Computed values

Crystal & Space group & Case & Functional & Remark & Result \\
\hline
4H-carborundum & P63mc & pair made of a H interstitial defect and Mg incorporated on the Si sublattice (H_{i}–Mg_{Si}), in its lowest form at each charge & DFT-r2SCAN & not checked against measurements & P_min (q = +1, EF at VBM), lowest principal value of the elastic dipole tensor Pij (P > 0 for expansion) 7.9 eV; elastic dipole tensor, middle principal component, q = +1, EF at VBM, positive if the defect expands the lattice 15.0 eV; highest principal component of the elastic dipole tensor, P_max (charge state +1, Fermi level at the valence band maximum, positive for expansion of the host) 15.8 eV \\
α-aluminum(III) oxide & R-3c & Pb incorporated on the Al sublattice (PbAl), in its lowest form at each charge & DFT-r2SCAN & not checked against measurements & P_min (q = -1, EF at VBM), lowest principal value of the elastic dipole tensor Pij (P > 0 for expansion) 16.6 eV; elastic dipole tensor, middle principal component, q = -1, EF at VBM, positive if the defect expands the lattice 38.8 eV; highest principal component of the elastic dipole tensor, P_max (charge state -1, Fermi level at the valence band maximum, positive for expansion of the host) 38.8 eV \\
alpha-quartz silicon(IV) oxide & - & pair made of a H interstitial defect and Ge incorporated on the Si sublattice (H_{i}–Ge_{Si}), in its lowest form at each charge & DD-r²SCAN & not checked against measurements & P_min (q = -1, EF at VBM), lowest principal value of the elastic dipole tensor Pij (P > 0 for expansion) 3.9 eV; elastic dipole tensor, middle principal component, q = -1, EF at VBM, positive if the defect expands the lattice 7.9 eV; highest principal component of the elastic dipole tensor, P_max (charge state -1, Fermi level at the valence band maximum, positive for expansion of the host) 13.2 eV \\
monoclinic hafnium(IV) oxide & P21/c & pair made of a vacancy on the O sublattice and In incorporated on the Hf sublattice (VO–InHf), in its lowest form at each charge & DD-r²SCAN & the supercell may bias an open shell's anisotropy; not checked against measurements & P_min (q = +2, EF at VBM), lowest principal value of the elastic dipole tensor Pij (P > 0 for expansion) 0.7 eV; elastic dipole tensor, middle principal component, q = +2, EF at VBM, positive if the defect expands the lattice 2.4 eV; highest principal component of the elastic dipole tensor, P_max (charge state +2, Fermi level at the valence band maximum, positive for expansion of the host) 6.9 eV \\
GaN (gallium mononitride) & - & Nb incorporated on the Ga sublattice (NbGa), in its lowest form at each charge & DD-r²SCAN & not checked against measurements & lowest eigenvalue of the elastic dipole tensor in charge state 0 (positive for lattice expansion) 5.4 eV; middle principal value of the elastic dipole tensor Pij at q = 0 (positive = expands the crystal) 11.1 eV; maximum eigenvalue of the elastic dipole tensor Pij for q = 0 (positive = expansive) 11.1 eV \\
Si (elemental silicon) & - & pair made of a Na interstitial defect and a substitutional Pt dopant (Na_{i}–Pt_{Si}), in its lowest form at each charge & DD-r²SCAN & the spin is unsure & P_min (q = +1, EF at VBM), lowest principal value of the elastic dipole tensor Pij (P > 0 for expansion) 3.5 eV; elastic dipole tensor, middle principal component, q = +1, EF at VBM, positive if the defect expands the lattice 3.9 eV; highest principal component of the elastic dipole tensor, P_max (charge state +1, Fermi level at the valence band maximum, positive for expansion of the host) 16.3 eV \\